Simulation summary

Q: What does PBEsol ΔSCF on r2SCAN+rVV10 geometries give for a surface Zr atom (bonded to 6 O, and to Cl of the adsorbate; 1.3 Å below the adsorbate-free surface's top heavy atom; one of 4 alike) beside reacted SiMeCl3 (split into CH3Cl2Si (on O and Zr) and Cl (on Zr)) on clean m-ZrO$_{2}$($\bar{1}$11) (coverage 0.75 per nm²) (remark: its lab check passed, but had no case like this; its calibration, in a metal, may not carry over; other products may be lower; less sure for a transition metal in a compound)?
A: The Zr 3d5/2 binding energy (referenced to the vacuum level of the adsorbate-free surface, calibrated to one measured line) is 186.49 eV.